Computed values

With r²SCAN, we obtain for CuLa2S5Sb [Ima2] a largest longitudinal piezoelectric stress constant of 1.68 C m⁻², an effective d33 along the optimum direction of 21.4 pC/N, a maximum shear piezoelectric response d_shear of 27.0 pC/N, an unsigned hydrostatic piezo coefficient dh of 15.3 pC/N, a maximum longitudinal g coefficient of 76.6 mV m/N and a (k_t²)_max of 10.9 %.
With r²SCAN, we obtain for Tb3CuSnS7 [P63] a largest longitudinal piezoelectric stress constant of 0.90 C m⁻², an effective d33 along the optimum direction of 21.0 pC/N, a maximum shear piezoelectric response d_shear of 22.8 pC/N, an unsigned hydrostatic piezo coefficient dh of 6.6 pC/N, a maximum longitudinal g coefficient of 141 mV m/N and a (k_t²)_max of 7.6 %.
With r2SCAN+U and HSE06, we obtain for MnInAlF6 [P312] a largest longitudinal piezoelectric stress constant of 0.41 C m⁻², an effective d33 along the optimum direction of 17.9 pC/N, a maximum shear piezoelectric response d_shear of 37.4 pC/N, an unsigned hydrostatic piezo coefficient dh of 0.0 pC/N, a maximum longitudinal g coefficient of 189 mV m/N and a (k_t²)_max of 2.6 %.
Calculations on In2Te3 (indium telluride) [Imm2] with r2SCAN+rVV10 and r2SCAN yield a largest longitudinal piezoelectric stress constant of 0.30 C m⁻², an effective d33 along the optimum direction of 7.0 pC/N, a maximum shear piezoelectric response d_shear of 13.0 pC/N, an unsigned hydrostatic piezo coefficient dh of 4.7 pC/N, a maximum longitudinal g coefficient of 67.0 mV m/N and a (k_t²)_max of 1.7 %.
With r2SCAN+rVV10 and r2SCAN, we obtain for Cu2InGaTe4 (copper indium gallium telluride) [I-4] a largest longitudinal piezoelectric stress constant of 0.03 C m⁻², an effective d33 along the optimum direction of 0.4 pC/N, a maximum shear piezoelectric response d_shear of 1.0 pC/N, an unsigned hydrostatic piezo coefficient dh of 0.0 pC/N, a maximum longitudinal g coefficient of 3.7 mV m/N and a (k_t²)_max of 0.0 %.
Calculations on SnV3O8 [Cm] with r2SCAN+U and HSE06 yield a largest longitudinal piezoelectric stress constant of 1.22 C m⁻², an effective d33 along the optimum direction of 14.6 pC/N, a maximum shear piezoelectric response d_shear of 38.2 pC/N, an unsigned hydrostatic piezo coefficient dh of 4.2 pC/N, a maximum longitudinal g coefficient of 50.8 mV m/N and a (k_t²)_max of 2.7 %.
With r2SCAN+U and HSE06, we obtain for YTiO3 (yttrium titanium oxide) [Cc] a largest longitudinal piezoelectric stress constant of 1.05 C m⁻², an effective d33 along the optimum direction of 7.2 pC/N, a maximum shear piezoelectric response d_shear of 9.9 pC/N, an unsigned hydrostatic piezo coefficient dh of 2.8 pC/N, a maximum longitudinal g coefficient of 42.0 mV m/N and a (k_t²)_max of 3.1 %.
With r²SCAN, we obtain for ZnGa2S4 (zinc gallium sulfide) [P-42m] a largest longitudinal piezoelectric stress constant of 0.15 C m⁻², an effective d33 along the optimum direction of 1.6 pC/N, a maximum shear piezoelectric response d_shear of 3.0 pC/N, an unsigned hydrostatic piezo coefficient dh of 0.0 pC/N, a maximum longitudinal g coefficient of 20.1 mV m/N and a (k_t²)_max of 0.2 %.
With r2SCAN+rVV10 and r2SCAN, we obtain for Mg3SeTe2 [Cc] a largest longitudinal piezoelectric stress constant of 0.21 C m⁻², an effective d33 along the optimum direction of 5.0 pC/N, a maximum shear piezoelectric response d_shear of 8.7 pC/N, an unsigned hydrostatic piezo coefficient dh of 0.1 pC/N, a maximum longitudinal g coefficient of 76.9 mV m/N and a (k_t²)_max of 1.0 %.
With r²SCAN, we obtain for BCuO2 [I-42d] a largest longitudinal piezoelectric stress constant of 0.28 C m⁻², an effective d33 along the optimum direction of 1.6 pC/N, a maximum shear piezoelectric response d_shear of 6.6 pC/N, an unsigned hydrostatic piezo coefficient dh of 0.0 pC/N, a maximum longitudinal g coefficient of 16.8 mV m/N and a (k_t²)_max of 0.3 %.
With r2SCAN+rVV10 and r2SCAN, we obtain for ordered CdTe0.75S0.25 [Pmm2] a largest longitudinal piezoelectric stress constant of 0.16 C m⁻², an effective d33 along the optimum direction of 3.9 pC/N, a maximum shear piezoelectric response d_shear of 7.1 pC/N, an unsigned hydrostatic piezo coefficient dh of 0.2 pC/N, a maximum longitudinal g coefficient of 42.0 mV m/N and a (k_t²)_max of 0.4 %.
With r²SCAN, we obtain for Lu15YO24 (lutetium yttrium oxide) [C2] a largest longitudinal piezoelectric stress constant of 0.03 C m⁻², an effective d33 along the optimum direction of 0.1 pC/N, a maximum shear piezoelectric response d_shear of 0.3 pC/N, an unsigned hydrostatic piezo coefficient dh of 0.1 pC/N, a maximum longitudinal g coefficient of 1.3 mV m/N and a (k_t²)_max of 0.0 %.
With r2SCAN+rVV10 and r2SCAN, we obtain for Mg2CdSe3 [Cc] a largest longitudinal piezoelectric stress constant of 0.28 C m⁻², an effective d33 along the optimum direction of 5.8 pC/N, a maximum shear piezoelectric response d_shear of 10.1 pC/N, an unsigned hydrostatic piezo coefficient dh of 0.0 pC/N, a maximum longitudinal g coefficient of 84.6 mV m/N and a (k_t²)_max of 1.4 %.
With r²SCAN, we obtain for AlN (aluminum nitride) a largest longitudinal piezoelectric stress constant of 1.51 C m⁻², an effective d33 along the optimum direction of 5.0 pC/N, a maximum shear piezoelectric response d_shear of 6.0 pC/N, an unsigned hydrostatic piezo coefficient dh of 0.9 pC/N, a maximum longitudinal g coefficient of 55.6 mV m/N and a (k_t²)_max of 6.8 %.
Calculations on B2O3-I with r²SCAN yield a largest longitudinal piezoelectric stress constant of 0.20 C m⁻², an effective d33 along the optimum direction of 1.5 pC/N, a maximum shear piezoelectric response d_shear of 3.1 pC/N, an unsigned hydrostatic piezo coefficient dh of 0.0 pC/N, a maximum longitudinal g coefficient of 33.6 mV m/N and a (k_t²)_max of 0.5 %.
Calculations on ZnSe [R3m] with r²SCAN yield a largest longitudinal piezoelectric stress constant of 0.05 C m⁻², an effective d33 along the optimum direction of 0.6 pC/N, a maximum shear piezoelectric response d_shear of 1.4 pC/N, an unsigned hydrostatic piezo coefficient dh of 0.5 pC/N, a maximum longitudinal g coefficient of 7.7 mV m/N and a (k_t²)_max of 0.0 %.
Calculations on YAgMgF6 (yttrium silver magnesium fluoride) [P42nm] with r²SCAN yield a largest longitudinal piezoelectric stress constant of 0.13 C m⁻², an effective d33 along the optimum direction of 2.1 pC/N, a maximum shear piezoelectric response d_shear of 3.3 pC/N, an unsigned hydrostatic piezo coefficient dh of 0.2 pC/N, a maximum longitudinal g coefficient of 40.0 mV m/N and a (k_t²)_max of 0.2 %.
With r²SCAN, we obtain for B6Mg4O12S [I-43m] a largest longitudinal piezoelectric stress constant of 0.46 C m⁻², an effective d33 along the optimum direction of 2.7 pC/N, a maximum shear piezoelectric response d_shear of 4.6 pC/N, an unsigned hydrostatic piezo coefficient dh of 0.0 pC/N, a maximum longitudinal g coefficient of 38.0 mV m/N and a (k_t²)_max of 1.1 %.
With r²SCAN, we obtain for MgSc2SnO6 [R3] a largest longitudinal piezoelectric stress constant of 0.35 C m⁻², an effective d33 along the optimum direction of 1.0 pC/N, a maximum shear piezoelectric response d_shear of 2.4 pC/N, an unsigned hydrostatic piezo coefficient dh of 2.0 pC/N, a maximum longitudinal g coefficient of 8.4 mV m/N and a (k_t²)_max of 0.4 %.
Calculations on Cu6TaVSe8 (copper tantalum vanadium selenide) [P-4m2] with r²SCAN yield a largest longitudinal piezoelectric stress constant of 0.14 C m⁻², an effective d33 along the optimum direction of 3.4 pC/N, a maximum shear piezoelectric response d_shear of 6.0 pC/N, an unsigned hydrostatic piezo coefficient dh of 0.0 pC/N, a maximum longitudinal g coefficient of 51.3 mV m/N and a (k_t²)_max of 0.4 %.
Calculations on ordered In0.25Al0.75P [P-43m] with r²SCAN yield a largest longitudinal piezoelectric stress constant of 0.02 C m⁻², an effective d33 along the optimum direction of 0.1 pC/N, a maximum shear piezoelectric response d_shear of 0.2 pC/N, an unsigned hydrostatic piezo coefficient dh of 0.0 pC/N, a maximum longitudinal g coefficient of 1.5 mV m/N and a (k_t²)_max of 0.0 %.
Calculations on F3NbO [P212121] with r²SCAN yield a largest longitudinal piezoelectric stress constant of 0.51 C m⁻², an effective d33 along the optimum direction of 7.7 pC/N, a maximum shear piezoelectric response d_shear of 15.2 pC/N, an unsigned hydrostatic piezo coefficient dh of 0.0 pC/N, a maximum longitudinal g coefficient of 77.4 mV m/N and a (k_t²)_max of 3.5 %.
Calculations on Cu3GeO4 [Pmn21] with PBEsol+U yield a largest longitudinal piezoelectric stress constant of 0.64 C m⁻², an unsigned hydrostatic piezo coefficient dh of 0.9 pC/N, a (k_t²)_max of 2.2 % and a maximum clamped-film piezoelectric constant e31,f of 1.20 C m⁻².
With r²SCAN, we obtain for Zn7P10 (zinc phosphide) [Fdd2] a largest longitudinal piezoelectric stress constant of 0.51 C m⁻², an effective d33 along the optimum direction of 7.2 pC/N, a maximum shear piezoelectric response d_shear of 8.0 pC/N, an unsigned hydrostatic piezo coefficient dh of 3.5 pC/N, a maximum longitudinal g coefficient of 45.2 mV m/N and a (k_t²)_max of 1.6 %.
Calculations on Cu3PS2Se2 [Pmn21] with r²SCAN yield a largest longitudinal piezoelectric stress constant of 0.21 C m⁻², an effective d33 along the optimum direction of 1.8 pC/N, a maximum shear piezoelectric response d_shear of 2.5 pC/N, an unsigned hydrostatic piezo coefficient dh of 0.3 pC/N, a maximum longitudinal g coefficient of 16.8 mV m/N and a (k_t²)_max of 0.3 %.
With r²SCAN, we obtain for Hf3N2O3 [Cm] a largest longitudinal piezoelectric stress constant of 0.66 C m⁻², an effective d33 along the optimum direction of 2.5 pC/N, a maximum shear piezoelectric response d_shear of 3.1 pC/N, an unsigned hydrostatic piezo coefficient dh of 1.6 pC/N, a maximum longitudinal g coefficient of 14.2 mV m/N and a (k_t²)_max of 0.8 %.
With r²SCAN, we obtain for LaO2TeY [I4mm] a largest longitudinal piezoelectric stress constant of 0.82 C m⁻², an effective d33 along the optimum direction of 24.6 pC/N, a maximum shear piezoelectric response d_shear of 62.9 pC/N, an unsigned hydrostatic piezo coefficient dh of 2.0 pC/N, a maximum longitudinal g coefficient of 108 mV m/N and a (k_t²)_max of 2.9 %.
Calculations on GeTe4Ti [Cmc21] with r2SCAN+rVV10 and r2SCAN yield a largest longitudinal piezoelectric stress constant of 0.34 C m⁻², an effective d33 along the optimum direction of 8.5 pC/N, a maximum shear piezoelectric response d_shear of 13.4 pC/N, an unsigned hydrostatic piezo coefficient dh of 7.2 pC/N, a maximum longitudinal g coefficient of 58.7 mV m/N and a (k_t²)_max of 1.7 %.
Calculations on BeS (beryllium sulfide) [P63mc] with r²SCAN yield a largest longitudinal piezoelectric stress constant of 0.27 C m⁻², an effective d33 along the optimum direction of 1.6 pC/N, a maximum shear piezoelectric response d_shear of 2.3 pC/N, an unsigned hydrostatic piezo coefficient dh of 0.0 pC/N, a maximum longitudinal g coefficient of 24.5 mV m/N and a (k_t²)_max of 0.6 %.
Calculations on NbOBr3 [P-421m] with r2SCAN+rVV10 and r2SCAN yield a largest longitudinal piezoelectric stress constant of 0.01 C m⁻², an effective d33 along the optimum direction of 0.3 pC/N, a maximum shear piezoelectric response d_shear of 1.8 pC/N, an unsigned hydrostatic piezo coefficient dh of 0.0 pC/N, a maximum longitudinal g coefficient of 4.6 mV m/N and a (k_t²)_max of 0.0 %.
With r2SCAN+rVV10 and r2SCAN, we obtain for ordered Hg0.25Cd0.75Te [I-42m] a largest longitudinal piezoelectric stress constant of 0.11 C m⁻², an effective d33 along the optimum direction of 2.7 pC/N, a maximum shear piezoelectric response d_shear of 4.7 pC/N, an unsigned hydrostatic piezo coefficient dh of 0.0 pC/N, a maximum longitudinal g coefficient of 23.6 mV m/N and a (k_t²)_max of 0.1 %.
Calculations on HgO4S [Pmn21] with r²SCAN yield a largest longitudinal piezoelectric stress constant of 0.46 C m⁻², an effective d33 along the optimum direction of 12.4 pC/N, a maximum shear piezoelectric response d_shear of 29.4 pC/N, an unsigned hydrostatic piezo coefficient dh of 2.9 pC/N, a maximum longitudinal g coefficient of 108 mV m/N and a (k_t²)_max of 2.1 %.